reaction CuCl* → Cu* + Cl* on Al-terminated θ-CuAl2(001) precovered with 6.8 CH3 per nm², supercell area of 1.46 nm² | rev-vdW-DF2 (remark: this method missed its lab check on clean surfaces' barriers; the saddle has no imaginary mode on a rigid slab; the surface itself rearranges; the layer rearranges into a higher form than its reference, and a lower one may exist) | energy of the transition state relative to the gas-phase reactant: -2.37 eV
La2Rh3Si5 in Ibam, r²SCAN geometry, c < a < b setting | r2SCAN + spin-orbit coupling + Boltzmann transport with a constant mean free path (remark: not checked against measurements) | transverse orbital magnetoresistance Δρ/ρ (averaged over three axes, with field times mean free path at 100 T nm): 5.7 % | transverse orbital magnetoresistance Δρ/ρ (averaged over three axes, with field times mean free path at 1000 T nm): 110 % | longitudinal orbital magnetoresistance Δρ/ρ (averaged over three axes, with field times mean free path at 100 T nm): 2.7 % | longitudinal orbital magnetoresistance Δρ/ρ (averaged over three axes, with field times mean free path at 1000 T nm): 38 %
perovskite SrTiO3 with 4 Sr replaced by Ca in a supercell of 8 formula units, one quasi-random cell, (001) film clamped to the lattice of SrMoO3, space group Pm | PBEsol (remark: not checked against measurements; the perovskite cell's tilts and polarity may come from its cation order; for one orientation of the dopants) | strain energy relative to the stress-free cell: 31.8 meV per formula unit
zinc-blende SiGe, germanium self-interstitial, alloy with ordered site occupancy, spin-only moment 1 μ_B at charge state +1, 0 μ_B at charge state 0, higher-energy metastable configuration at charge state +1 | HSE06 (remark: one charge is never the lowest (negative U); the same atoms are lower as another defect) | mass-weighted displacement ΔQ between the charge states (+1/0): 4.99 amu^½ Å | largest displacement of an atom between the charge states (+1/0): 0.65 Å
reaction Ru(EtCp)(dmpd)* → Ru(CH3C(CH2)CC(CH2)CH3)(EtCp)* + H* on Ru(10-11), dmpd: 2,4-dimethylpentadienyl | rev-vdW-DF2 (remark: this method puts whole depositions too far uphill) | reaction energy (each species adsorbed separately): -3.09 eV
GaN(0001), with OH on three in four of the top Ga atoms and H2O on the rest, Mo atom (in ClMoO2; bonded to 2 O and Cl, and to 3 O of the surface) of the adsorbed product of the step O-H* + MoO2Cl2 → O-MoO2Cl* + HCl, coverage 0.95 per nm² | HSE06 ΔSCF on r2SCAN+rVV10 geometries (remark: its lab check passed, but had no case like this; the slab has an unscreened polarization field; the surface is metastable, as it has a lower form; the slab's own field lowers the top's lines by roughly 0.2 eV against the substrate's; its calibration, in a metal, may not carry over; the product may have lower forms; less sure, as electrons probably drifted into a level that the hole pulls down; functionals disagree widely; less sure for a transition metal in a compound) | core-level Mo 3d5/2 binding energy (from the vacuum level of the adsorbate-free surface, calibrated to one measured line): 237.57 eV
beta-SiC, complex of nitrogen on the carbon site and a vacant carbon site, 3C polytype, charge 0, spin 1/2, about Cs symmetry, nucleus: Si with 4 C at 1.88 to 1.89 Å, 3.05 Å from the atom with the most spin, mean of 2 alike | r2SCAN on HSE06 geometries | net spin on the atom (in its Voronoi cell): 0.008 electrons
Pd_4 cluster on the clean α-Al2O3(0001) surface, putative global minimum, unreacted with the surface | r2SCAN+rVV10 (remark: this method missed its lab check; this method wrongly makes the bulk metal magnetic; the flat form isn't level) | energy per atom relative to the bulk metal: 1.65 eV